GaBAs2 in P-4m2
functional: TASK
hole mass (harmonic mean over directions): 0.174 m_e

SnGeO3 in Amm2
functional: PBEsol
hole mass (harmonic mean over directions): 1.433 m_e

ordered WS1.75Se0.25 in P3m1
functional: PBE+D3(BJ)
hole mass (harmonic mean over directions): 0.816 m_e

Pb2ZrSnO6 in Amm2
functional: PBEsol
hole mass (harmonic mean over directions): 0.640 m_e

MoAsF in R3m, +2.25% uniaxial strain along [1-100]
functional: rVV10
remark: doubtful
hole mass (harmonic mean over directions): 1.830 m_e

Cd3Hg3S5Se in P3m1
functional: r²SCAN
hole mass (harmonic mean over directions): 0.157 m_e

SrMgTi2O6 in I-42m
functional: PBEsol
hole mass (harmonic mean over directions): 1.070 m_e

ilmenite cadmium metastannate in R-3
functional: LDA
remark: doubtful
hole mass (harmonic mean over directions): 2.391 m_e

CaSn2ZnO4 in P4mm
functional: LDA
remark: doubtful
hole mass (harmonic mean over directions): 1.055 m_e

Ca2TiSnO6 in P4/mmm
functional: LDA
remark: doubtful
hole mass (harmonic mean over directions): 1.118 m_e

RbAgBr2 in P-3m1
functional: r²SCAN
hole mass (harmonic mean over directions): 1.152 m_e

ilmenite-type lithium tantalate
functional: r²SCAN
hole mass (harmonic mean over directions): 1.705 m_e